Calculated properties

ZrTe4 (P4/mcc); r2SCAN meta-GGA; a-axis resistivity at room temperature: 81 uOhm cm; electrical resistivity along the c axis at room temperature: 120 uOhm cm
ThTc2 (P63/mmc); PBEsol + spin-orbit coupling; a-axis resistivity at room temperature: 47 uOhm cm; electrical resistivity along the c axis at room temperature: 180 uOhm cm
Ge4 Ni6 Y1 (P-6m2, #187); r2SCAN meta-GGA; a-axis resistivity at room temperature: 44 uOhm cm; electrical resistivity along the c axis at room temperature: 28 uOhm cm
MgZn2-type DyMg2; r2SCAN meta-GGA; a-axis resistivity at room temperature: 46 uOhm cm; electrical resistivity along the c axis at room temperature: 54 uOhm cm
Co5 Ni1 (P-62m, #189); DFT (PBEsol); a-axis resistivity at room temperature: 2.2 uOhm cm; electrical resistivity along the c axis at room temperature: 3.7 uOhm cm
Y3SiTe2 (Immm); r2SCAN meta-GGA; a-axis resistivity at room temperature: 24 uOhm cm; ρ (I ∥ b) at room temperature: 22 uOhm cm; electrical resistivity along the c axis at room temperature: 30 uOhm cm
Sb3 Sc4 Se1 (Cmmm, #65); PBEsol + spin-orbit coupling; a-axis resistivity at room temperature: 23 uOhm cm; ρ (I ∥ b) at room temperature: 21 uOhm cm; electrical resistivity along the c axis at room temperature: 22 uOhm cm
B2 C1 Pt2 Y1 (I4/mmm, #139); r2SCAN meta-GGA; a-axis resistivity at room temperature: 46 uOhm cm; electrical resistivity along the c axis at room temperature: 44 uOhm cm